{"formula": "clean (100) surface of TiN", "case": "recoil ejection of N from the surface, kick 50° from the outward normal at a random open azimuth to the N atom, which has 5 N-Ti bonds to the surface and is outermost, 0.71 nm² cell at 0 K, one trajectory after a recoil of 12.61 eV", "xc": "r2SCAN molecular dynamics", "local moment μ_N (within atomic spheres, t = 6.34 fs) [Bohr magnetons]": 0.00, "local moment μ_N (within atomic spheres, t = 12.65 fs) [Bohr magnetons]": 0.00, "local moment μ_N (within atomic spheres, t = 18.67 fs) [Bohr magnetons]": 0.53, "local moment μ_N (within atomic spheres, t = 26.6 fs) [Bohr magnetons]": 1.02, "local moment μ_N (within atomic spheres, t = 37.5 fs) [Bohr magnetons]": 1.46, "local moment μ_N (within atomic spheres, t = 51.65 fs) [Bohr magnetons]": 1.67}